compound	symmetry	method	volume [Å³/atom]
WPt5	R32	PBEsol	15.0
MnRu5Al4	P4/mmm	PET-OMat-S (machine-learned potential)	13.5
Ti5TaN6	C2/m	SevenNet-l3i5 (machine-learned potential)	9.8
CsKLu2P2O	No. 107	HSE06	26.6
AlGa2Si3P3	No. 8	PBEsol	20.2
MnFe4	No. 139	PET-OMat-S (machine-learned potential)	11.2
AgCu2Zn3	No. 123	r²SCAN	13.5
Si5Ge2CSn2	Cm	GFN1-xTB (tight binding)	21.2
Au2Ag	Pnma	r2SCAN+SOC	17.3
Ti5Zn4Al	No. 123	PBEsol	15.0
BeCdO2	I-42d	PET-OMat-S+D3(BJ) (machine-learned potential)	10.5
CsHg2InSe4	I222	r²SCAN	34.8